Calculated properties

MgNiB8O14 (space group Amm2) by r²SCAN+U → magnetic moment per atom 0.00 μB per atom
ordered Mg0.25Zn0.75S (space group No. 215) by r²SCAN+rVV10 → magnetic moment per atom 0.00 μB per atom
Ba3Al2Si3 (space group No. 189) by vdW-DF3-opt2 → magnetic moment per atom 0.00 μB per atom
K2Mg3Te4 (space group Pm) by r²SCAN+rVV10 → magnetic moment per atom 0.00 μB per atom
Rb7Pd6Se12I (space group R3m) by HSE06 → magnetic moment per atom 0.00 μB per atom
Ni3Ga3Al (space group No. 160) by r²SCAN → magnetic moment per atom 0.00 μB per atom
BiRuIrTeSe2 (space group Pc) by optB86b-vdW → magnetic moment per atom 0.00 μB per atom
KPt2Be2 (space group I4/mmm) by r²SCAN → magnetic moment per atom 0.00 μB per atom
LiPdCrO4 (space group P4122) by r²SCAN+U → magnetic moment per atom 0.00 μB per atom
MgAl2GeN4 (space group No. 31) by HSE06 → magnetic moment per atom 0.00 μB per atom
Mn6WO12 (space group No. 148) by r²SCAN → magnetic moment per atom 0.00 μB per atom
Ca2CrVO6 (space group No. 14) by r²SCAN+U → magnetic moment per atom 0.00 μB per atom
Si4As2O11 (space group No. 1) by r²SCAN → magnetic moment per atom 0.00 μB per atom
2H-tungsten ditelluride by r²SCAN+D4 → magnetic moment per atom 0.00 μB per atom
GeB2Te (space group I-42d) by r²SCAN → magnetic moment per atom 0.00 μB per atom
ZnBe2S3 (space group No. 119) by HSE06 → magnetic moment per atom 0.00 μB per atom